Crystal, Symmetry, System, Functional, Remark, Result, measured
Sb₃GaSe₄Te₂, -, "neutral missing antimony atom (site 2 of 3) in a sheet, 20-atom cell, μi = μi(pure element)", PBEsol, -, energy of formation 1.35 eV, -
La₂PbSnO₆ (lanthanum lead tin oxide), No. 148, "neutral missing oxygen atom, 30-atom cell, μi = μi(pure element)", PBE, -, energy of formation 4.06 eV, -
ZnWO4, P2/c, "(001) surface, 7.5 Å film", PBE, -, EA 4.82 eV, -
Ag2InSn, P4/mmm, "neutral In vacancy, 32-atom cell", LDA, doubtful, density of states within about 0.4 eV of the Fermi energy 0.355 states/eV per atom, -
IrO2, P42/mnm, "F substituting for O, 1 in 16", PBE, -, lattice parameter along the a axis 4.561 Å; unit cell dimension c 3.199 Å; average distance from the impurity site to the 3 nearest atoms 2.104 Å; ΔV_atom/V_atom 1.179 %, -
hcp Y, P63/mmc, "(10-10) surface, 12.5 Å film", rVV10, -, density of states within about 0.2 eV of the Fermi energy 1.950 states/eV per atom, -
ScInN2, -, "(010) film, about 9 Å thick", PBE, -, E_vac − E_VBM 4.10 eV, -
YAlO3, R-3c, "(11-20) surface, 8.0 Å film", PBEsol, -, E_vac − E_VBM 6.35 eV, -
W₆MoN₇ (tungsten molybdenum nitride), No. 187, "chlorine dopant on a nitrogen site (site 2 of 4), x_Cl = 14.3%", PBEsol, -, density of states within about 0.4 eV of the Fermi energy 0.481 states/eV per atom, -
WVS4, P-6m2, "neutral V-on-W antisite, 24-atom cell", HSE06, -, net μ_spin per cell 4.135 μ_B; highest spin moment of any atom 0.994 μ_B, -
Cd₂SSe, No. 156, "antimony dopant on a sulfur site, 1 in every 9 substituted", PBE, -, net μ_spin per cell 1 μ_B; highest spin moment of any atom 0.220 μ_B, -
KH₂OBrCl₂, No. 7, -, MS2, doubtful: it includes the strain energy of another functional's geometry, enthalpy of mixing ΔH_mix from the Pc end members KH₂OBr₃ and KH₂OCl₃ -44.67 meV/atom, -
W₃VGe₂Si₆, No. 12, "gallium dopant on a silicon site (next to 1 Ge, 4 Si, 3 V and 2 W), 1 in every 18 substituted", PBEsol, -, density of states within about 0.4 eV of the Fermi energy 0.281 states/eV per atom, -
NiClBr, No. 160, -, PBE+D3(BJ), -, total magnetic moment per atom 0.67 μB/atom, -
HgMgSeTe, No. 160, "(112̄0) surface plane, 8.9 Å thick film", PBEsol, -, specific surface energy 0.27 J m⁻², -
In₄P₂AsSb, No. 111, "tellurium dopant on an antimony site, 1 in every 4 substituted", vdW-DF-cx, doubtful: it includes the strain energy of another functional's geometry, substitution energy E_sub 0.05 eV, -
Mg₅SSe₃Te, No. 44, "(100) surface plane, 8.6 Å thick film", PBE+D4, -, calculated lowest direct bandgap 2.025 eV, -
Cr₂W₂PN₃, No. 156, -, r2SCAN, doubtful: it includes the strain energy of another functional's geometry, enthalpy of mixing ΔH_mix from the P3m1 end members WCrN₂ and WCrP₂ 131.1 meV/atom, -
hafnium oxide, No. 164, "isolated sheet, layer count 2", HSE06@PBE, -, EA 2.55 eV, HfO2 (phase not stated): electron affinity = 2.7 eV
clinopyroxene magnesium metagermanate, No. 15, "(001) surface plane, 7.7 Å thick film", PBE, -, specific surface energy 1.22 J m⁻², -
WMoSe₄ (tungsten molybdenum selenide), No. 51, "isolated sheet, 1-layer", r2SCAN+D3(BJ), -, EA 3.83 eV, -
HgTeWO₆, No. 113, -, PBE, -, conduction-band effective mass 0.87 m_0, -
AgO4I, I41/a, "(001) surface, 5.8 Å film", PBEsol, -, E_vac − E_VBM 6.98 eV, -
Zn₂Cd₃S₃TeSe, No. 1, -, PBEsol, -, enthalpy of mixing ΔH_mix from the Cm end members Cd₃Zn₂S₃Se₂ and Cd₃Zn₂S₃Te₂ 2.661 meV/atom, -
Mo₄SSe₇, No. 156, "neutral selenium antisite on the molybdenum site (site 4 of 4), 36-atom supercell", r2SCAN+D3(BJ), doubtful, net μ_spin per cell 0.374 μ_B; highest spin moment of any atom 0.157 μ_B, -
Rh-Al compound RhAl₃, No. 123, "(110) surface plane, 8.1 Å thick film", LDA, -, density of states within about 0.2 eV of the Fermi energy 0.566 states/eV per atom, -
NbSn3S8, P-3m1, -, vdW-DF-C09, -, lowest optical-branch frequency at the BZ center (negative for an imaginary mode) -72.44 1/cm, -
Zn₂SSe, No. 156, "aluminum dopant on a zinc site (site 1 of 6), x_Al = 16.7%", PBEsol, -, calculated max. energy gap near EF 0.935 eV; calculated electronic gap between occupied and empty levels 0.000 eV, -
SnHf2SiO8, P2, -, HSE06@PBE, -, calculated band gap Eg 5.42 eV, -
scheelite-type lead molybdate, -, -, PBEsol, -, ω_max(Γ) of the simulation cell 860.1 1/cm, -
niobium arsenide, No. 109, "(110) surface plane, 4.9 Å thick film", PBEsol, -, specific surface energy 1.80 J m⁻², -
AlGa₃P₃As, No. 8, "(010) surface plane, 9.8 Å thick film", PBE, -, calculated lowest direct bandgap 1.346 eV, -